Simulation summary

GGA-PBEsol gives a Mg-on-Zn substitution in MnZnCa$_3$O$_6$ [No. 167] (1 out of 4) (remark: not the ground state) a total spin magnetic moment of the cell of 12 Bohr magnetons and a max. atomic spin moment m$_s$ of 2.472 Bohr magnetons.

PET-OMat-S (machine-learned potential) gives Cu$_2$Au$_8$Mn (110) [No. 12] (film thickness 7.7 Å) a surface energy of 1.05 J/m².

HSE06 gives MgAsTe2Br [C2/m] a density ρ of 4.676 g/cc, a ⟨d$_{NN}$⟩ of 2.677 Å, a lattice parameter a of 14.27 Å, a unit-cell edge length b of 3.994 Å, a lattice parameter c of 10.83 Å and a ∠(a, c) of the conventional cell of 91.21 deg.

HSE06 predicts that NiGeP$_3$ (010) [No. 9] (film thickness 21.1 Å) has a calculated energy band gap of 0.00 eV.

PET-MAD-S 1.6 (machine-learned potential) predicts that Rb$_2$GeClI$_2$Br [No. 71] has a formation energy from the elements of -1.46 eV/atom.

HSE06+BSE gives CaH$_2$ [No. 225] a median optical transition energy E$_{med}$ of 4.405 eV.

BEEF-vdW predicts that FeIr3 [Pm-3m] has an average DOS within approximately ±0.4 eV of the Fermi level of 1.202 states/eV per atom, a spin polarization near the Fermi level of 18.84 % and a max. atomic spin moment m$_s$ of 2.617 Bohr magnetons.

SCAN gives a neutral Ni-on-Se antisite in Ni3Bi2Se2 [I213] (28-atom cell) an average DOS within approximately ±0.4 eV of the Fermi level of 0.458 states/eV per atom.